PET-OMAD-S (machine-learned potential) gives Ba₃CaBe₂N₄ [Amm2] a volume of 18.8 Å³/atom.
r2SCAN predicts that Ta4AuC2As [P-6m2] has a formation energy of -0.59 eV/atom.